Simulation summary

GaCu$_{3}$S$_{4}$ (space group Amm2, No. 38); DFT (r2SCAN); calculated density 4.50 g/cm3; cohesive energy per atom 3.81 eV per atom; Fermi-level density of states 0.521 per eV per atom
Al$_{4}$AgCs$_{3}$O$_{8}$ (space group Cmcm, No. 63); Boltzmann equation in r²SCAN; off-diagonal share of the lattice thermal conductivity at 300 K from r2SCAN Boltzmann transport 21.05 %; ratio of κ$_{L}$ in the most conductive direction to that in the least conductive at 300 K (Boltzmann transport, r²SCAN) 1.97; lattice contribution to the thermal conductivity along the least conducting axis at 300 K, calculated by solving the BTE with the r²SCAN functional 2.15 W/(m·K); average phonon linewidth-to-frequency ratio at 300 K from the Boltzmann transport equation with r2SCAN 2.38 %; avg. lattice thermal conductivity (LTC) at 300 K with the r2SCAN meta-GGA 3.16 W/(m·K)
Cs3InSb2 (space group Immm); hybrid DFT (HSE06); calculated electronic band gap 1.3 eV
MoTe2 (space group P63/mmc); AMSET without the carriers' screening of phonons (r²SCAN's bands fitted to HSE06's, with spin-orbit coupling); AMSET-calculated hole mobility μ$_{h}$ at 600 K 25 cm² V⁻¹ s⁻¹; (S²σ)_max for hole doping (AMSET, T = 600 K) 120.1 μW/(cm K²); p-type Seebeck coefficient S (10¹⁹ cm⁻³, 600 K, AMSET) 582 uV/K; p-type zT_max at 600 K for an assumed κ$_{lat}$ 2.17; hole drift mobility along the second-best axis at T = 600 K from AMSET 32 cm² V⁻¹ s⁻¹; polar optical phonon scattering rate of holes in the pure crystal at 600 K 26.3 per ps
MgNiMnF6 (space group Pmn21), (013) surface; r²SCAN+U; γ$_{surf}$ 0.7 J/m2
NaCuO$_{2}$ (sodium cuprate(III)) (space group Pnnm, No. 58); Slack's formula on r²SCAN+U's elastic constants; Slack-model lattice thermal conductivity κ$_{L}$ at 300 K 4.5 W/(m·K)
Zn$_{2}$MgCaO$_{4}$ (space group Cmc2$_{1}$, No. 36); DFT (r2SCAN); bulk modulus B 119 GPa
Ta$_{4}$CN$_{3}$ (space group P$\bar{6}$m2, No. 187); phonons alone in r²SCAN, at 300 K; electron MFP at 300 K from r²SCAN 6.2 nm
Zn$_{2}$AsP (space group P2$_{1}$2$_{1}$2$_{1}$, No. 19); hybrid DFT (HSE06); calculated electronic band gap 1.2 eV
Sn(O2)2 (space group I41/amd); hybrid DFT (HSE06); calculated lowest direct bandgap 3.32 eV; calculated E$_{g}$^SOC 3.30 eV
Ni5CuZn3 (space group I4mm); DFT (r2SCAN); ΔE$_{f}$ -0.1 eV per atom
Mn$_{2}$GeSi (space group P2$_{1}$, No. 4), (210) surface plane; DFT (r2SCAN); γ$_{surf}$ 1.4 J/m2
Zr$_{2}$Sc$_{3}$N$_{4}$ (space group R$\bar{3}$m, No. 166); DFT (r2SCAN); clean-limit London penetration depth (r2SCAN, with any spin-orbit correction) 66 nm; ξ$_{clean}$ (r²SCAN, incl. spin-orbit coupling correction, if any) 870 nm; λ$_{ep}$⟨(ħω)²⟩ in r²SCAN, including any correction for spin–orbit coupling 669 meV²; logarithmic average phonon frequency ω$_{log}$ in r2SCAN, including any spin-orbit correction 34.6 meV
ZrGeO$_{4}$ (zirconium germanate) (space group Cmmm, No. 65); DFT (r2SCAN); modulus of rigidity (G) 115 GPa; Young's modulus 296 GPa
PtPd$_{2}$Ge$_{6}$ (space group P4/mbm, No. 127), no spin; DFT (r2SCAN); ΔE$_{f}$ -0.2 eV per atom
In$_{3}$AgCu$_{2}$Mg$_{8}$ (space group P4/mmm, No. 123), spin-orbit: if heavy; phonons alone in r²SCAN, at 300 K; resistivity due to phonon scattering at 300 K, calculated with the r2SCAN functional and any correction for spin-orbit interaction 7.95 μΩ cm; electronic mean free path ℓ at T = 300 K from r²SCAN, with any spin–orbit coupling correction included 15.0 nm